DFT results

r2SCAN+rVV10 gives a surface Hf atom (bonded to 5 O and N, and to O of the adsorbate; 1.2 Å below the adsorbate-free surface's top heavy atom) beside intact adsorbed HCOOH on aminated monoclinic HfO<sub>2</sub>(001) slab with 3.8 NH<sub>2</sub> and 3.8 OH per nm², both in bridge sites (adsorbate coverage of 0.95 per nm²) (remark: the surface is metastable, as it has a lower form; at best metastable, as a reacted form is lower) a min. Hf-O bond distance of 1.98 Å, a longest Hf-O bond distance of 2.24 Å, a Hf–N bond length of 2.22 Å and a r(Hf_surf–O_ads) of 2.38 Å.